With r2SCAN+rVV10 with HSE06 band edges, we obtain for Sb(0001) bonded to ZnO(10−10) an n-type Schottky barrier of 0.39 eV.
Calculations on the GaN(10-10)/RuSb interface with r2SCAN with HSE06 band edges (remark: this method failed its lab check) yield an n-type Schottky barrier of 1.38 eV and a p-type Schottky barrier of 1.78 eV.